At the rev-vdW-DF2 level, a layer of atomic H on the Pt(111) surface (H at a coverage of 10.6 × 10¹⁸ atoms m⁻²) (remark: this method missed its lab check on pure metals) shows a mean E_ads(H) per atom, ref. ½ H2(g), exothermic < 0 of -0.43 eV.

At the rev-vdW-DF2 level, a layer of atomic H on the ferromagnetic Ni(111) surface (H at a coverage of 10.5 × 10¹⁸ atoms m⁻²) (remark: this method missed its lab check on pure metals) shows a mean E_ads(H) per atom, ref. ½ H2(g), exothermic < 0 of -0.55 eV.